Crystal & Symmetry & Functional & Energy of formation [eV/atom] \\
\hline
Sr-Y-Pt-In compound Sr$_{2}$YPt$_{4}$In$_{3}$ & P-4m2, No. 115 & DFT-r2SCAN & -0.87 \\
MgTiPt2Sb2 & I-42d & DFT-r2SCAN & -0.91 \\
bismuth magnesium indium bromide BiMgInBr$_{6}$ & P-31c, No. 163 & r²SCAN+rVV10 & -1.07 \\
Mg-Pt-Au compound Mg$_{6}$Pt$_{2}$Au & P-3m1, No. 164 & DFT-r2SCAN & -0.60 \\